DFT results

cubic AsPdSe (space group P2<sub>1</sub>3), (110)-oriented surface, slab thickness = 4.3 Å
functional: WC
E<sub>vac</sub> − E<sub>VBM</sub>: 4.98 eV

monoclinic Be<sub>2</sub>S<sub>3</sub>Se<sub>3</sub>Zn<sub>4</sub> (space group Cm)
functional: PBE
remark: doubtful
hole effective mass (harmonic mean over directions): 0.400 m_e

SnGeSi2O8 (space group Pm)
functional: PBE
effective mass of electrons: 0.29 m_e

orthorhombic AgNi<sub>3</sub>Zn<sub>4</sub> (space group Cmmm), (010)-oriented surface, slab thickness = 6.0 Å
functional: LDA
density of electronic states g(E) within roughly 0.2 eV on either side of the Fermi level: 0.526 states/eV per atom

monoclinic C<sub>3</sub>Nb<sub>4</sub>Ta<sub>2</sub> (space group C2/m)
functional: PBE
lattice parameter along the a axis: 16.28 Å
unit cell dimension b: 3.133 Å
c: 4.979 Å
density: 10.06 g/cm³
mean distance to the closest neighbouring atom: 2.195 Å
conventional-cell β: 90.08 deg

rhombohedral KNO<sub>3</sub> (space group R3m), Sr<sub>K</sub>, site fraction 1/7
functional: MACE-MPA-0 (machine-learned potential)
substitutional energy: -2.11 eV

D022 TiAl3 (space group I4/mmm), (100) surface, 7.6 Å film
functional: PBEsol
mean distance to the closest neighbouring atom: 2.696 Å
z<sub>max</sub> − z<sub>min</sub> of the slab's atomic positions: 5.813 Å
shortest nearest-neighbor distance: 2.682 Å

tetragonal Cd<sub>3</sub>Cl<sub>4</sub>F<sub>2</sub> (space group I4/mmm)
functional: PBE+D3
formation energy per atom: -1.35 eV/atom

orthorhombic BrOV (space group Pmmn), ultrathin sheet, 1L
functional: PBE+D3(BJ)
mean distance to the closest neighbouring atom: 2.137 Å
vertical height h between the lowest and highest atoms: 5.464 Å
lattice parameter along the a axis: 3.413 Å
unit cell dimension b: 3.752 Å

cubic InLi<sub>2</sub>Lu (space group Fm-3m), (110)-oriented surface, slab thickness = 9.6 Å
functional: rev-vdW-DF2
vacuum work function: 3.36 eV

SnGe9 (space group R3m), Ga substituting for Sn, 1 in 4
functional: PBE
remark: doubtful: it includes the strain energy of another functional's geometry
substitutional energy: -0.32 eV

tetragonal CoGa<sub>2</sub>O<sub>4</sub> (space group I4<sub>1</sub>/amd), Sb<sub>Co</sub>, site fraction 1/4
functional: r2SCAN
remark: doubtful: the moment doesn't fit the electron count, so bands are partly filled on this k-mesh
total spin magnetic moment of the cell: 2.23 Bohr magnetons
highest spin moment of any atom: 2.650 Bohr magnetons